DFT results

interstitial N in a stack of amorphous HfO2 and amorphous SiO2 between TiN(001) electrodes with 1.7 more O per nm² (in the electrode's outer plane at interface 2 (with the amorphous SiO2), 8.6×10¹³ per cm²) was studied in HSE06 (remark: one site in one model; only its sign was checked against measurements), where its shift of the metal/oxide barrier for electrons (positive toward higher effective work function) equals 0.07 eV. zinc blende Zn0.67Mg0.33O with Na on 8.33% of the cation sites and compensating vacancies on 4.17% of the O sites (stress-free, one quasi-random Zn28Mg16Na4O46 cell) was studied in PBEsol (remark: not checked against measurements), where its energy difference from the wurtzite phase, E − E_wurtzite equals 35.1 meV per formula unit. S on O's site next to S on O's site in monoclinic HfO2 (P21/c) (in its lowest form at each charge) was studied in DD-r2SCAN (remark: not checked against measurements), where its relaxation volume in charge state +2 with the Fermi level at the valence band maximum equals 6.1 Å^3, its V_rel (q = +2, E_F = CBM) equals 8.6 Å^3, its biaxial strain coefficient of the formation energy ((001) plane, tensile strain positive) in charge state +2, Fermi energy at the valence-band maximum equals -409 meV/% and its formation energy strain slope, uniaxial tension ∥ [100], q = +2, E_F − E_VBM = 0 equals 12 meV/%. a supported Ni cluster (4 atoms) on clean TiO2(110) in the rutile structure (unreacted adsorbed state) was studied in rev-vdW-DF2 (remark: the same calculation in r2SCAN+rVV10 missed its lab check; depends on the slab's thickness), where its energy of the heaped or upright form relative to the flat-lying form equals -0.35 eV. Within r2SCAN+rVV10, Zr(NEtMe)4 adsorbed on a free monolayer of MoS2, with one top S in 16 missing (undissociated, 0.72 molecules/nm²) (remark: not checked against measurements; the gap nearly closes, so it's sensitive to the cell and method) is found to have an adsorption energy, negative when adsorption is favourable of -0.97 eV. an additional O atom in a-Ru70Ta30 (average over simulation cells, without tunneling correction) was studied in PBEsol + harmonic transition-state theory on rescaled r2SCAN geometries and vibrations (remark: not checked against measurements; the glass itself settled at a site, which makes this unsure; a most stable site has a host atom moved to another place, and a lower one may have been missed; for H in metallic glasses such barriers are mostly above the measured ones; a learned potential made the glass; may be off by several orders of magnitude), where its common logarithm of the diffusion coefficient D (m² s⁻¹) at 25 °C equals -40.1 and its common logarithm of the diffusion coefficient D (m² s⁻¹) at 100 °C equals -33.4. Within r2SCAN, a Ga atom (bonded to 5 O; 3.44 Å from the defect) at an O vacancy (charge 0; the missing O was bonded to 3 Ga; nearest metals Ga at 1.5 Å, Ga at 1.5 Å, Ga at 2.0 Å, Ga at 3.2 Å and Zn at 3.3 Å) in gallium zinc oxide (amorphous, 5 Ga per 1 Zn) (remark: such values missed their lab check; a learned potential made the glass) is found to have a C_Q(⁷¹Ga) of 26.0 MHz and an electric field gradient asymmetry parameter of 0.17. a substitutional fluorine impurity (F_O) in amorphous In-Ga-Zn-O of composition In:Ga:Zn = 1:4:1 (3-fold O site, pre-defect distances 1.81/1.91 Å to Ga and 2.12 Å to In) was studied in DD-PBE0 (remark: a learned potential made the glass; not checked against measurements; one site in one model), where its Fermi level, counted upwards from the conduction band minimum, at which the ion takes two electrons and parts into a neutral O vacancy and a distant ion (charge +1) equals 0.16 eV. Within PBE0-D3(BJ)//ωB97X-D3(BJ), the gas-phase dissociative electron attachment e⁻ + RuH(hfac)(CO)2 → Ru(hfac)(CO)2⁻ + H (hfac: hexafluoroacetylacetonato) (remark: not checked against measurements) is found to have a minimum energy thermochemically required for the reaction at 0 K of 0.18 eV. the gas-phase insertion MoHCp(CO)3 + SiF2 → Mo(SiHF2)Cp(CO)3 was studied in ωB97X-D3(BJ), where its reacting Mo-H bond length in reactant 1 equals 1.70 angstrom, its Mayer bond order of the reacting Mo-H bond in the first reactant equals 0.72 and its Mo partial charge in the first reactant (Hirshfeld scheme) equals 0.30 e. An In atom (bonded to 5 O; 3.74 Å from the defect) at an O vacancy with one H 3.4 Å away (charge -1; as H on metal; the missing O was bonded to 3 In and 1 Ga; the metals nearest to the vacant site are In at 1.5 Å, In at 2.0 Å, Ga at 2.2 Å, In at 3.3 Å and Ga at 3.6 Å) in indium gallium oxide (amorphous, 1 In per 1 Ga) was studied in r2SCAN (remark: such values missed their lab check, which had only other elements; a learned potential made the glass; metals trap two of the electrons, and in HSE06 such forms are almost never as stable as charge +1), where its ¹¹⁵In nuclear quadrupole coupling constant (C_Q) equals 139 MHz and its electric field gradient asymmetry parameter equals 0.62. The etch step (*Si)(*SiH)SiBr2 + HBr(g) → (*SiH)SiBr3 + *SiH (HBr breaking the Si-Si back bond; once the site has reacted with 1 HBr) on Si(110):H (1 H per top Si) (computational cell spanning 1.25 nm² in the surface plane) was studied in transition-state theory on HSE06-D3(BJ)//r2SCAN+rVV10 with a ωB97M-V cluster correction (remark: r2SCAN+rVV10 missed its lab check on barriers; a lower path may exist), where its log₁₀[r(1 Torr, 25 °C)/s⁻¹] for reaction from the gas phase (r per free site) equals -27.9, its log₁₀[r(1 Torr, 250 °C)/s⁻¹] for reaction from the gas phase (r per free site) equals -14.9, its log₁₀[r(1 Torr, 600 °C)/s⁻¹] for reaction from the gas phase (r per free site) equals -7.9, its log10 of the elementary-step rate constant in s⁻¹ from the adsorbed state at T = 25 °C equals -22.2 and its log10 of the elementary-step rate constant in s⁻¹ from the adsorbed state at T = 250 °C equals -7.6. A Ga atom (bonded to 1 H at 1.83 Å and 4 N at 1.97 to 2.03 Å; bonded to the added H; 1.6 Å into the GaN from the interface at the N face (000-1) of GaN) at interstitial H (charge -1; 2.3 Å into the GaN from the interface at the N face (000-1) of GaN) in a stack of pseudomorphic Al0.25Ga0.75N layer on a GaN(0001) substrate was studied in PBEsol ΔSCF on HSE06 geometries (remark: atoms' shifts narrowly missed their lab check; one small model of the interface; the alloy is an ordered stand-in), where its Ga 2p binding energy shift referenced to the average in the interior of defect-free GaN equals -0.69 eV, its Ga 2p initial-state shift with respect to the average binding energy in the interior of the GaN without the defect equals -0.68 eV and its total Ga 2p BE shift minus its initial-state part (ref. mean line inside defect-free GaN) equals -0.01 eV. The reaction Si-O + HCl → Si-Cl + H-O of one molecule with one Si-O bond in low-density a-SiO2 (for one 1.62 Å Si–O bond chosen for its low-energy transition state, attacked Si coordinated by 4 O, leaving O by 2 Si, Si–O–Si angle 129°) was studied in r2SCAN+rVV10 (remark: this method missed its lab check on reaction energies; the glass is a bond-switching model; the attacked bond doesn't fully break), where its overall reaction energy from the free gas molecule and guest-free glass to the product (negative if downhill) equals 0.47 eV. the oxidation of the Si-C bond in the SiC-or-SiCO model cluster SiF3-CH2SiH3 by H2O2 in the presence of F⁻ in water (3 additional explicit water molecules, 1 M preassociated etchant, stepwise oxidation) was studied in ωB97M-V/C-PCM//B3LYP-D4 (remark: this method missed its lab check), where its G(reactant complex) − G(separated reactants) at 25 °C equals 30.0 kJ mol⁻¹, its ΔG of the first intermediate (adduct) vs. separated reactants at 25 °C equals -19.6 kJ mol⁻¹, its Gibbs free energy of the second intermediate (adduct) relative to the separated reactants at 25 °C equals 52.3 kJ mol⁻¹ and its ΔG of the product complex vs. separated reactants (25 °C) equals -328.5 kJ mol⁻¹. gaseous SiCl2(iPr-amd) (name: dichloro(N,N'-diisopropylacetamidinato)silicon) was studied in ωB97M-V//ωB97X-D3(BJ) (remark: not checked against measurements), where its AEA (anion rearranges) equals 2.19 eV. An O atom (neighbours In at 2.12 Å (which has 6 O), In at 2.19 Å (5 O), In at 2.23 Å (6 O), In at 2.23 Å (5 O); 2.9 Å from the defect) at an O vacancy holding one H (charge +1; as H on metal; the missing O was bonded to 3 In; nearest metals In at 2.0 Å, In at 2.0 Å, In at 2.2 Å, Zn at 3.3 Å and In at 3.6 Å) in amorphous In-Zn oxide (In:Zn = 5:1) was studied in HSE06 ΔSCF on r2SCAN geometries (remark: not checked against measurements; a learned potential made the glass; without the cell's charged background, about 0.2 eV higher per unit of positive charge), where its oxygen 1s core-level binding energy minus its mean value in the film without defects equals 0.25 eV. Within harmonic transition-state theory on r2SCAN+rVV10//rev-vdW-DF2, the reaction Rh(Me-amd)(CO)2* → Rh(CO)2* + Me-amd* on Rh(111) precovered with 10.2 Si per nm² (1.57 nm² cell, Me-amd: N,N'-dimethylacetamidinate) (remark: the same calculation in rev-vdW-DF2 missed its lab check on clean surfaces' barriers; the surface itself rearranges; the slab's lower magnetic state isn't used; may be too fast, as any rise to the separated fragments isn't counted) is found to have a lg(k_fwd/s⁻¹) at 200 °C of 11.1, a lg(k_fwd/s⁻¹) at 300 °C of 11.4, a lg(k_fwd/s⁻¹) at 400 °C of 11.6 and a common logarithm of the reaction probability per molecule striking the surface from the gas at 300 °C of 0.0. Within r2SCAN, a Ga atom (bonded to 5 O; 3.42 Å from the defect) at interstitial H (charge -1; as a hydroxyl; nearest metals Ga at 2.5 Å, Ga at 2.5 Å, Ga at 2.7 Å, Ga at 2.9 Å and Ga at 3.1 Å) in amorphous form of Ga2O3 (remark: not checked against measurements; a learned potential made the glass; metals trap two of the electrons; without the cell's charged background, about 0.2 eV higher per unit of positive charge; with the core hole its sign may differ) is found to have a ΔE_B(Ga 1s, initial state) with respect to the pristine-film Ga average of -0.30 eV and a Ga 1s binding energy shift without final-state effects, relative to the same atom in the absence of the defect of 0.01 eV. substitutional Mo at the Ti site 3.1 Å below the Si/Ti-terminated TiSi(210) surface (lattice parameters b < c < a) was studied in r2SCAN+rVV10 on rescaled rev-vdW-DF2 geometries (remark: the same calculation in rev-vdW-DF2 missed its lab check on pure metals), where its substitutional energy of Mo at the Ti site (μ_Mo and μ_Ti from the pure solids) equals 0.87 eV and its energy of segregation from the corresponding site 5.1 Å deep to this site (negative if favorable) equals -0.10 eV. Y on Zr's site next to a vacancy of O in monoclinic ZrO2 (P21/c) (charge 0, spin 1/2, on the O site with 3 Zr at a mean 2.09 Å, about C1 symmetry, nucleus: O with 4 Zr at 2.09 to 2.27 Å, 4.99 Å from the atom with the most spin) was studied in HSE06, where its atomic p spin population ρ_p (PAW sphere) equals 0.005 electrons. The aluminum–nitrogen complex (Al_Ge–N_Ge) in diamond-cubic germanium (total spin moment of 1 μB in the -1 charge state and 0 μB in the -2 charge state) was studied in HISS + one-dimensional multiphonon theory with HSE06 coupling (remark: one charge is never the lowest (negative U); from an extrapolated curve; other routes probably dominate; such values missed their lab check badly, and real capture can be far faster), where its hole trapping cross-section at 300 K, direct multiphonon mechanism, trap charge -2 before capture equals 2.4e-15 cm². Within scalar-relativistic r2SCAN, an isolated Re⁰–Os⁰ atom pair (head-on impact, CM-frame energies, lowest electronic state obtained) (remark: not checked against measurements) is found to have a classical turning point at 300 eV of 0.989 angstrom, a classical turning point at 1000 eV of 0.765 angstrom and a classical turning point at 3000 eV of 0.582 angstrom. Within HISS, Si on Hf's site near the interface of orthorhombic Hf0.5Zr0.5O2(100) on amorphous SiO2 (6.3 Å into the orthorhombic Hf0.5Zr0.5O2 from interface 1, at a site bonded to 7 O) (remark: one site in one model; shallow levels aren't counted) is found to have a favoured charge state with the Fermi level at the valence band edge of orthorhombic Hf0.5Zr0.5O2 of 2 e and an equilibrium defect charge state for E_F at the orthorhombic Hf0.5Zr0.5O2 CBM of -2 e.